Calculated properties

When the initial uptake of bis(ethylcyclopentadienyl)ruthenium after the inhibitor (tert-butyl)(dimethylamino)dimethylsilane (100 Pa; a layer with a one-molecule gap in each cell wherever it stays, which leaves SiOCH with none) on bare Cu(111) vs. methylated a-SiO₂ as a SiOCH model (2.8 nm⁻² Si-CH₃, 1.4 nm⁻² OH) (p_precursor = 10 Pa) is calculated with transition-state theory on r2SCAN+rVV10 (no better than guessing on published processes) (remark: this method missed its lab check on sticking probabilities; first steps on ideal surfaces, not a film's selectivity; one patch of a glass that a learned potential made; the slab may have a lower form; this approach missed its lab check on selectivity; uptake on Cu(111) may be too high; uptake on SiOCH may be too high), the base-10 logarithm of the uptake rate on Cu(111) relative to SiOCH at 250 °C is 15.8 and the base-10 logarithm of the uptake rate on Cu(111) relative to SiOCH at 350 °C is 12.6.